First-principles data

We ran DFT (PBEsol) on intergranular diffusion of tin along the Σ3(112)[1-10] symmetrical tilt boundary of bcc molybdenum (remark: the same calculation in r2SCAN missed its lab check) and found that its migration energy of the Sn–vacancy pair on Mo sites along [1-10] is 1.75 eV and its migration energy of the Sn–vacancy pair on Mo sites along [11-1] is 1.46 eV.